DFT results

Q: What does HSEsol give for a nanosheet of monoclinic ordered Sn<sub>0.5</sub>Ge<sub>0.5</sub>Bi<sub>2</sub>Te<sub>4</sub> (P2/m) (2-layer slab)?
A: The electron effective mass m* is 0.10 mₑ.

Q: What does r2SCAN meta-GGA give for the (010) surface of orthorhombic IrPTe (Pmn2<sub>1</sub>) (t<sub>film</sub> = 9.8 Å)?
A: The work function Φ is 4.89 eV.